[PBEsol] monoclinic ordered Na1.5Li0.5S3 in Cm: average distance between Na and its 8 nearest neighbours = 2.989 Å, average distance between Li and its 8 nearest neighbours = 2.884 Å